DFT results

Crystal & Symmetry & Case & Functional & Remark & Electron effective mass m* [m0] \\
\hline
NiZrO$_3$ & No. 148 & - & PBEsol & doubtful & 2.57 \\
ordered Mg$_{0.25}$Cd$_{0.25}$Zn$_{0.5}$S & No. 121 & +2.25% isotropic strain within the (001) plane & HSE06 & - & 0.21 \\
C$_6$H$_5$PO$_3$ & No. 11 & P = 1 GPa & LDA & - & 2.49 \\
LaHfNO$_2$ & No. 51 & P = 7.5 GPa & r2SCAN+rVV10 & - & 0.52 \\
CsK5Sb2 & P3m1 & - & PBEsol & - & 0.12 \\
HfO2 & - & sheet & LDA & - & 1.48 \\
BeZn5S5Se & P3m1 & - & HLE17 & - & 0.26 \\
TiPt2S6 & P-31m & - & rev-vdW-DF2 & - & 1.33 \\
SeS & No. 1 & biaxially strained by +3% in the (001) plane, cell otherwise fixed & HSE06+D3 & - & 0.85 \\
CsCdSb & P63mc & - & r²SCAN & doubtful: the gap is so narrow that the bands may be inverted & 0.04 \\
Zn3P2O8 & P-1 & -2.25% uniaxial strain along [010], other dimensions held & r2SCAN+D4 & - & 0.43 \\
MgBi$_2$O$_4$ & No. 12 & P = 1.5 GPa & PBEsol & - & 0.71 \\
N & P42/mnm & at 1 GPa & LDA & - & 1.14 \\
PbS$_2$ & No. 186 & - & SCAN & doubtful: the gap is so narrow that the bands may be inverted & 0.28 \\
ordered SnCdS$_{1.5}$Se$_{0.5}$ & No. 25 & - & TASK & doubtful & 0.51 \\
CsAgC2 & P42/mmc & - & PBEsol & - & 0.43 \\
ordered In$_{0.4}$Ga$_{0.6}$P & No. 8 & +1.2% uniaxial strain parallel to [010] & PBEsol & - & 0.08 \\
ordered Hf$_{0.8}$Zr$_{0.2}$Se$_2$ & - & two-dimensional structure, +3% in-plane biaxial strain & PBEsol & doubtful & 0.38 \\
PtTl$_2$F$_6$ & No. 164 & - & PBEsol & - & 1.95 \\
Mg2HgZnS4 & I-42m & +2.25% shear strain between [100] and [001] & HSE06 & - & 0.22 \\
N$_2$O & No. 62 & +2.25% shear deformation between [001] and [100] & r2SCAN+D3(BJ) & - & 1.93 \\
CF2OS & P21/c & -2.25% biaxial strain in the (010) plane, other dimensions held & r2SCAN+D3(BJ) & - & 3.24 \\
Hf$_2$TeSeH$_2$Br$_2$ & No. 6 & - & rev-vdW-DF2 & doubtful & 0.54 \\
C8H12O4 & P-1 & at 4 GPa & rVV10 & doubtful & 3.40 \\
SrSnZr$_2$O$_6$ & No. 146 & - & PBEsol & doubtful: two programs disagree under PBEsol & 1.87 \\
Cs$_2$AgBiCl$_6$ double perovskite & No. 225 & biaxially strained by -2.25% in the (001) plane, cell otherwise fixed & r²SCAN & - & 0.38 \\
KAg3CdC6N6 & P312 & +1% biaxial strain in the (0001) plane & r²SCAN & - & 0.58 \\
AgZnGaS$_3$ & No. 8 & -2% isotropic strain within the (001) plane & mBJ & - & 0.27 \\
Cu$_3$TaS$_3$Te & No. 160 & - & SCAN & - & 1.14 \\
BiNbO$_4$ & No. 88 & - & r²SCAN & - & 1.01 \\
MgAlGaHfO$_6$ & No. 146 & - & r2SCAN+rVV10 & - & 0.42 \\
α-KrF2 & I4/mmm & at 1 GPa & vdW-DF2 & - & 1.08 \\